First-principles data

With MACE-MPA-0 (machine-learned potential), we obtain for monoclinic Ni$_{2}$Co$_{2}$Mn (C2/m) (remark: doubtful: the cell and its end members may not have kept one structure) a MnNi$_{4}$–MnCo$_{4}$ mixing energy (I4/m endmembers as reference) of 8.533 meV per atom.